Calculated properties

crystal; symmetry; system; method; remark; result; experiment
Fe5Si; No. 164; -; PET-OMat-S (machine-learned potential); -; V/N 11.1 A^3/atom; -
ordered Mg0.25Hg0.25Zn0.5Te; No. 38; -; PET-MAD-S 1.6 (machine-learned potential); -; ΔH_f -0.61 eV/atom; -
MoCu3RuNi3; No. 8; -; SevenNet-0 (machine-learned potential); -; V/N 12.3 A^3/atom; -
In2Ga5N7; No. 160; -; GFN1-xTB (tight binding); -; V/N 14.0 A^3/atom; -
ordered Ga0.8Al0.2As0.2P0.8; No. 44; [100], [010] shear strain component = +4.5%; GGA-PBEsol; -; m_e* 0.35 m_0; -
Si6H12N3OP; No. 160; -; r2SCAN+D3(BJ); -; ΔH_f -0.33 eV/atom; -
Ca4Ni4Cd; No. 12; -; PBEsol+DMFT; -; calculated energy band gap 0.00 eV; -
Cs4PtO4; No. 12; -; r²SCAN; -; V/N 24.4 A^3/atom; -
CrFe2Al; No. 216; -; GGA-PBEsol; doubtful; magnetic moment per atom 0.66 μB per atom; CrFe2Al (L2_1, Fm-3m): saturation moment per atom 0.417 μB
Au4Al4TeSe7; Pm; -; GGA-PBEsol; -; calculated energy band gap 1.63 eV; -
CuSn2Sb3; No. 9; -; PET-OMat-S (machine-learned potential); -; "Hill shear modulus 16.67 GPa; Young's modulus (Voigt–Reuss–Hill average) 44.15 GPa; ν_H 0.324; polycrystalline longitudinal sound velocity 3.376 km s⁻¹; shear sound speed (polycrystalline) 1.721 km s⁻¹; elastic-constant Debye temperature T_D 179.4 K"; -
Pb3MoO6; No. 12; -3% biaxial strain parallel to (001); MS2; -; calculated energy band gap 0.98 eV; -